Simulation summary

## amorphous SiO2 with 4.1 OH per nm², band of the skeletal bend at CH bonded to two C and Ru (mixed with the bend of CH bonded to two C and Ru; skeletal bend at Ru bonded to five C and two O; one mode per cell) at the reacting site before the step O-H* + O-Ru(C5H5)* → (O)2Ru* + CpH (earlier: RuCp2 binds at O-H and loses Cp as CpH), 1.5 nm² cell
rev-vdW-DF2 results
remark: not checked against measurements; one small patch, and a learned potential made the glass
per-cell infrared absorption intensity for light polarized normal to the surface: 0.1 km/mol